1. AlGa3In3Sb7 [R3m], [0001] axis strained uniaxially by -1%: DFT (PBE) mean transverse strain ε_trans 0.224 %
2. MnFeNi6 [P4/mmm], +3.6% uniaxial strain along [001]: DFT (PBE) mean transverse strain ε_trans -1.173 %
3. Al2GaInO6 [R3], [0001] axis strained uniaxially by +1%: DFT (r2SCAN) mean transverse strain ε_trans -0.204 %
4. Sn2InAg [P-6m2], [11-20] axis strained uniaxially by -2%: DFT (r2SCAN) mean transverse strain ε_trans 1.442 %